{"formula": "Gd2VZnAs2O2", "sg": "P-4m2, No. 115", "case": "155Gd Mössbauer parameters", "xc": "r²SCAN", "Gd quadrupole coupling constant [mm/s]": 6.25, "V_zz at the Gd nucleus [×10²¹ V/m²]": 14.2}